Within ωB97M-V/SMD//B3LYP-D4 with no outer waters, the aqueous conversion of [Hf(CH3O3S)(OH)3(H2O)2] (distorted octahedral, singlet, ligand bound by 1 sulfuryl O) to [Hf(CH3O3S)(OH)3(H2O)] (octahedral, singlet, ligand bound by 2 sulfuryl O) (balanced by liquid water; ligand, in any protonation state: methanesulfonate) (remark: not checked against measurements) is found to have a standard Gibbs energy change at 25 °C of 15.8 kJ/mol.
the gas-phase dissociation InMe(Me-amd)⁺ → In(Me-amd)⁺ + CH3 (Me-amd: N,N'-dimethylacetamidinato) was studied in ωB97M-V//ωB97X-D3(BJ) (remark: not checked against measurements), where its dissociation energy at 0 K equals 2.57 eV.
An O atom (bonded to 3 In and 1 Zn at 1.99 to 2.27 Å) in amorphous In-Zn-O with In:Zn = 1:1 (defect-free, melt-quenched sample 2) was studied in r2SCAN with semicore states (remark: such values missed their lab check; a learned potential made the glass), where its quadrupole coupling C_Q of ¹⁷O equals -0.98 MHz.
Within ωB97M-V//ωB97X-D3(BJ), gaseous Hf(NMe2)3(NEtMe) (name: tris(dimethylamido)(ethylmethylamido)hafnium) is found to have a N 2p share of the orbital emptied by vertical ionization of 72 %, a H 1s share of the orbital emptied by vertical ionization of 18 %, a Hf 5d share of the orbital emptied by vertical ionization of 5 % and a root-mean-square radius of the orbital emptied by vertical ionization of 1.9 Å.
Within LDA, P42/nmc tetragonal ZrO$_{2}$ containing 3.12% strontium and 3.12% molybdenum on the metal sites (fully relaxed, single Zr$_{30}$SrMoO$_{64}$ SQS) (remark: not checked against measurements) is found to have a shortest edge of the pseudocubic cell of 5.045 Å, a middle edge of the pseudocubic cell of 5.062 Å and a longest edge of the pseudocubic cell of 5.117 Å.
the reaction MoH2Cp2* + H* → MoH2(Cp)* + CpH* on Mo/N-terminated β-Mo2N(001) was studied in r2SCAN+rVV10//rev-vdW-DF2 (remark: the same calculation in rev-vdW-DF2 missed its lab check; the saddle is only one stage's, and another may be higher; DFT didn't follow the whole path), where its activation barrier from the separately adsorbed reactants equals 1.49 eV.
Within LAK on r2SCAN geometries, an O atom (bonded to 1 Ga and 2 Zn; 3.81 Å from the defect) at an O vacancy holding two H (charge 0; as two H on metals; the missing O was bonded to 2 In and 2 Zn; nearest metals Zn at 2.1 Å, Zn at 2.2 Å, In at 2.2 Å, In at 2.5 Å and Zn at 3.5 Å) in amorphous In-Ga-Zn oxide (In:Ga:Zn = 1:1:2) (remark: such values missed their lab check; a learned potential made the glass) is found to have a quadrupole coupling C_Q of ¹⁷O of 4.20 MHz.
Within HSE06, Au substituting for Ga in beta-Ga$_{2}$O$_{3}$ (lowest-energy structure taken separately for each charge) (remark: the supercell may bias an open shell's anisotropy; not checked against measurements) is found to have a slope of the formation energy with tensile biaxial strain in the (001) plane (charge +1, Fermi level at the valence band top) of -95 meV/% and a slope of the formation energy with tensile strain under uniaxial stress along [100] (charge +1, Fermi level at the valence band top) of 12 meV/%.
substitutional Cu on one Si site 0.5 Å below the Si-terminated (112) surface of tetragonal WSi$_{2}$ was studied in rev-vdW-DF2, where its height of Cu above the clean surface's top atoms equals -0.29 Å, its displacement of Cu from the lattice site equals 0.24 Å, its distance from Cu to the nearest Si equals 2.34 Å, its distance from Cu to the nearest W equals 2.72 Å, its Bader charge of Cu equals -0.20 e and its largest displacement of a host atom equals 0.39 Å.
an individual Rh ad-atom on Rh(111) whose topmost layer has one in four atoms replaced by Cu was studied in transition-state theory on PBEsol (remark: not checked against measurements; the added element's arrangement is assumed), where its rate per path of hopping in the easiest direction (25 °C) equals 2.5e+06 s⁻¹, its rate per path of hopping in the easiest direction (100 °C) equals 3.9e+07 s⁻¹, its rate per path of hopping in the easiest direction (250 °C) equals 8.8e+08 s⁻¹ and its rate per path of hopping in the easiest direction (400 °C) equals 5e+09 s⁻¹.
A Ga atom (bonded to 4 O; 3.74 Å from the defect) at an O vacancy holding one H (charge -1; as H on metal; the missing O was bonded to 3 In and 1 Ga; nearest metals Ga at 1.3 Å, In at 1.7 Å, In at 2.6 Å, In at 2.6 Å and In at 3.7 Å) in amorphous In-Ga-O with In:Ga = 3:1 was studied in r2SCAN (remark: not checked against measurements; a learned potential made the glass; metals trap two of the electrons, and in HSE06 such forms are almost never as stable as charge +1; without the cell's charged background, about 0.2 eV higher per unit of positive charge; with the core hole its sign may differ), where its initial-state Ga 1s binding-energy shift (relative to its element's mean in the defect-free film) equals 0.48 eV and its initial-state Ga 1s binding-energy shift (relative to the same atom without the defect) equals 0.21 eV.
Within r2SCAN, an O atom (bonded to 2 In and 2 Zn; 3.57 Å from the defect) at an O vacancy holding one H (charge +1; as H on metal; the missing O was bonded to 3 In and 1 Zn; nearest metals Zn at 1.8 Å, In at 2.1 Å, In at 2.4 Å, In at 2.5 Å and Ga at 3.6 Å) in amorphous InGaZnO4 (remark: such values missed their lab check; a learned potential made the glass) is found to have a quadrupole coupling C_Q of ¹⁷O of 3.26 MHz and a field-gradient asymmetry η of 0.79.
a single W adatom on Ru(0001) with Mn in a quarter of its top layer was studied in PBEsol (remark: not checked against measurements; the added element's arrangement is assumed), where its hopping diffusion barrier in the easiest direction equals 0.896 eV.
Within PBEsol, C54 TiSi$_{2}$ with S substituted on Si sites at the (011) twin boundary (1.13 nm² of boundary area per solute atom, cell axes in order of increasing length a, b, c) (remark: not checked against measurements) is found to have a Rice-Wang change in the work of separation per solute atom (negative if embrittling) (solute left where the cleavage finds it) of -1.39 eV.
Within r2SCAN, an O vacancy near the interface of Si2N2O on Si(001) (1.8 Å into the amorphous Si2N2O from interface 2, at a site bonded to 2 Si) (remark: one site in one model; a lower state of another sort isn't counted; the same calculation in HSE06 missed its lab check) is found to have a transition level above valence band of Si (+1/0) of 0.35 eV.
Within transition-state theory on HSE06-D3(BJ)//r2SCAN+rVV10, isopropoxodimethylaluminium adsorbed on a-Si$_{3}$N$_{4}$ with 4.3 NH$_{2}$/nm² and 4.3 NH/nm² (in-plane cell area 1.16 nm²) (remark: not checked against measurements; one patch of a glass that a learned potential made; the slab has a lower form) is found to have a Arrhenius activation energy of molecular desorption (250 °C) of 2.00 eV, a log10 of the rate constant of molecular desorption in s⁻¹ (150 °C) of -3.4, a log10 of the rate constant of molecular desorption in s⁻¹ (250 °C) of 1.1, a log10 of the rate constant of molecular desorption in s⁻¹ (350 °C) of 4.2 and a log10 of the rate constant of molecular desorption in s⁻¹ (450 °C) of 6.4.